Simulation summary

CuAu-ordered GaSb₀.₅As₀.₅ (P-4m2)
functional: DFT (LDA)
energy of mixing from GaSb and GaAs in the F-43m structure: 31.29 meV/atom